DFT results

crystal	system	theory	remark	result
a free-standing (011) film of 8 cation layers cut from non-polar orthorhombic (Pbcn) HfO2	indexed on a 4.9 × 5.7 × 5.2 Å cell, with 3 H2O taken up on each face per 38 Å² cell	r2SCAN+rVV10	this method missed its lab check	surface energy per unit area (mean of both faces, relative to the crystal and free H2O at 0 K) -0.1 J/m²; total-energy change on adsorption per H₂O added to the pristine slab (negative if stabilizing) -1.723 eV
the aqueous cleavage of the Si-Si bond of SiH(SiH3)(OH)-SiH3 (a cluster model of silicon) by F⁻ with NH4⁺	3 further explicit waters, etchant at 1 mol/L, its parts already together, associative path	ωB97M-V/SMD//B3LYP-D4	this method missed its lab check	ΔG(separated reactants → product complex) at 25 °C -74.5 kJ/mol
gas-phase oxidative insertion of Rh(Me-amd)(CO)₂ into CH₃OH to form RhH(Me-amd)(CH₃O)(CO)₂	Me-amd: N,N'-dimethylacetamidinate	ωB97X-D3(BJ)	a species has a lower, rearranged form	molar reaction entropy ΔrS at T = 298 K and p = 1 bar -175.7 J/(mol K); ΔZPE of reaction -0.9 kJ/mol
reaction MoBr4(g) + 3/2 Si2H6(g) → MoSi2(s) + SiBr4(g) + 9/2 H2(g)	-	optB88-vdW//rev-vdW-DF2	this method missed its lab check, putting depositions too far uphill	ΔE_elec of reaction -3.49 eV; Gibbs reaction energy at 200 °C, all gases at 1 bar each -4.75 eV; Gibbs reaction energy at 300 °C, all gases at 1 bar each -4.97 eV; Gibbs reaction energy at 400 °C, all gases at 1 bar each -5.21 eV